First-principles data

According to r²SCAN, GaPt2Ti3 [No. 123] has a Ti 3d contribution to N(EF) in states per eV per Ti atom of 0.81, a Pt 5d contribution to N(EF) in states per eV per Pt atom of 0.22, a Ga 4s contribution to N(EF) in states per eV per Ga atom of 0.029 and a Ga 4p contribution to N(EF) in states per eV per Ga atom of 0.12. According to r²SCAN, Fe2TiP2 [No. 164] (remark: With all its spins parallel, the crystal lies 35 meV per spin above this order in r2SCAN, which is far more than in the model. So its spins don't follow the model, and none of these values can be relied on) has an average spin moment ms per Fe site including the moments it induces of 2.14 Bohr magnetons.